DFT results

RhTa2Zn (P4/mmm) by DFT (r2SCAN) => E_form -0.35 eV/atom
α-sodium monouranate by r²SCANh => E_form -2.86 eV/atom [experiment: formation enthalpy -1892.4 kJ/mol (α, 298.15 K, solution calorimetry)]